Calculated properties

Q: What does r2SCAN+rVV10 with HSE06 band edges give for cubic CdO(100) covered by orthorhombic ScAlN<sub>2</sub>(110) [wurtzite (10-10)], fit 2?
A: The band offset VBM(ScAlN<sub>2</sub>) − VBM(CdO) is 1.02 eV and the band offset CBM(ScAlN<sub>2</sub>) − CBM(CdO) is 4.36 eV.

Task: estimate the r2SCAN+rVV10 with HSE06 band edges result for orthorhombic AlGaN<sub>2</sub>(100) [wurtzite (11-20)] covered by monoclinic La<sub>2</sub>Si<sub>2</sub>O<sub>7</sub>(011).
Answer: band offset VBM(La<sub>2</sub>Si<sub>2</sub>O<sub>7</sub>) − VBM(AlGaN<sub>2</sub>) -1.60 eV and band offset CBM(La<sub>2</sub>Si<sub>2</sub>O<sub>7</sub>) − CBM(AlGaN<sub>2</sub>) 0.959 eV

Q: What does r2SCAN+rVV10 with HSE06 band edges give for cubic Si(111) covered by orthorhombic Sr<sub>2</sub>Sn(001), fit 3?
A: The band offset VBM(Sr<sub>2</sub>Sn) − VBM(Si) is 0.352 eV and the band offset CBM(Sr<sub>2</sub>Sn) − CBM(Si) is -0.236 eV.

Q: What does r2SCAN+rVV10 with HSE06 band edges give for cubic InAs(110) covered by cubic ZnTe(110)?
A: The band offset VBM(ZnTe) − VBM(InAs) is -0.145 eV and the band offset CBM(ZnTe) − CBM(InAs) is 1.60 eV.

Q: What does r2SCAN+rVV10 with HSE06 band edges give for I-42d CuBSe2(101) on Pm-3m KZnF3(110)?
A: The band offset VBM(CuBSe<sub>2</sub>) − VBM(KZnF<sub>3</sub>) is 4.00 eV and the band offset CBM(CuBSe<sub>2</sub>) − CBM(KZnF<sub>3</sub>) is -0.0315 eV.

Q: What does r2SCAN+rVV10 with HSE06 band edges give for Pnma SrSnO3(010) on Amm2 KNbO3(010), fit 4?
A: The band offset VBM(SrSnO<sub>3</sub>) − VBM(KNbO<sub>3</sub>) is -0.663 eV and the band offset CBM(SrSnO<sub>3</sub>) − CBM(KNbO<sub>3</sub>) is -0.380 eV.

Task: estimate the r2SCAN+rVV10 with HSE06 band edges result for P42/mnm MgF2(110) on P3221 SiO2(10-10), fit 2.
Answer: band offset VBM(MgF<sub>2</sub>) − VBM(SiO<sub>2</sub>) -1.99 eV and band offset CBM(MgF<sub>2</sub>) − CBM(SiO<sub>2</sub>) -0.227 eV

Q: What does r2SCAN+rVV10 with HSE06 band edges give for P4mm PbTiO3(100) on P-3m1 CaZn2As2(10-11)?
A: The band offset VBM(PbTiO<sub>3</sub>) − VBM(CaZn<sub>2</sub>As<sub>2</sub>) is -2.63 eV and the band offset CBM(PbTiO<sub>3</sub>) − CBM(CaZn<sub>2</sub>As<sub>2</sub>) is -0.989 eV.

Task: estimate the r2SCAN+rVV10 with HSE06 band edges result for cubic CsF(110) covered by monoclinic InGa<sub>3</sub>N<sub>4</sub>(010) [wurtzite (11-20)].
Answer: band offset VBM(InGa<sub>3</sub>N<sub>4</sub>) − VBM(CsF) 3.87 eV and band offset CBM(InGa<sub>3</sub>N<sub>4</sub>) − CBM(CsF) -1.29 eV

Task: estimate the r2SCAN+rVV10 with HSE06 band edges result for cubic MgAl<sub>2</sub>O<sub>4</sub>(110) covered by rhombohedral BiFeO<sub>3</sub>(11-20).
Answer: band offset VBM(BiFeO<sub>3</sub>) − VBM(MgAl<sub>2</sub>O<sub>4</sub>) 1.48 eV and band offset CBM(BiFeO<sub>3</sub>) − CBM(MgAl<sub>2</sub>O<sub>4</sub>) -2.41 eV

Task: estimate the r2SCAN+rVV10 with HSE06 band edges result for hexagonal AlN(10-10) covered by orthorhombic Rb<sub>2</sub>Se<sub>3</sub>(110).
Answer: band offset VBM(Rb<sub>2</sub>Se<sub>3</sub>) − VBM(AlN) 1.16 eV and band offset CBM(Rb<sub>2</sub>Se<sub>3</sub>) − CBM(AlN) -2.94 eV

Q: What does r2SCAN+rVV10 with HSE06 band edges give for SiO<sub>2</sub>(100) [P4<sub>1</sub>2<sub>1</sub>2] covered by cubic ScF<sub>3</sub>(110)?
A: The band offset VBM(ScF<sub>3</sub>) − VBM(SiO<sub>2</sub>) is -1.72 eV and the band offset CBM(ScF<sub>3</sub>) − CBM(SiO<sub>2</sub>) is -0.484 eV.

Task: estimate the r2SCAN+rVV10 with HSE06 band edges result for cubic Ca<sub>3</sub>PN(100) covered by orthorhombic Ba<sub>2</sub>ZnAs<sub>2</sub>(010), fit 2.
Answer: band offset VBM(Ba<sub>2</sub>ZnAs<sub>2</sub>) − VBM(Ca<sub>3</sub>PN) -0.352 eV and band offset CBM(Ba<sub>2</sub>ZnAs<sub>2</sub>) − CBM(Ca<sub>3</sub>PN) -0.854 eV

Q: What does r2SCAN+rVV10 with HSE06 band edges give for cubic InP(110) covered by rhombohedral Ba<sub>3</sub>As<sub>2</sub>O<sub>8</sub>(0001)?
A: The band offset VBM(Ba<sub>3</sub>As<sub>2</sub>O<sub>8</sub>) − VBM(InP) is -2.22 eV and the band offset CBM(Ba<sub>3</sub>As<sub>2</sub>O<sub>8</sub>) − CBM(InP) is 2.67 eV.

Task: estimate the r2SCAN+rVV10 with HSE06 band edges result for cubic CdSe(110) covered by tetragonal GeO<sub>2</sub>(110).
Answer: band offset VBM(GeO<sub>2</sub>) − VBM(CdSe) -2.13 eV and band offset CBM(GeO<sub>2</sub>) − CBM(CdSe) 0.234 eV

Q: What does r2SCAN+rVV10 with HSE06 band edges give for cubic GaAs(111)B covered by rhombohedral RbHoSe<sub>2</sub>(0001) (remark: 4f levels left out)?
A: The band offset VBM(RbHoSe<sub>2</sub>) − VBM(GaAs) is 0.00770 eV and the band offset CBM(RbHoSe<sub>2</sub>) − CBM(GaAs) is 1.27 eV.